We ran GGA-PBEsol on Mn substituting for Al at the Σ9 (221)[1-10] symmetric tilt grain boundary in CsCl-type RuAl (1.25 solute atoms per nm²) (remark: the solute's site lies off the boundary plane) and found that its manganese solute magnetic moment is 2.73 μ_B.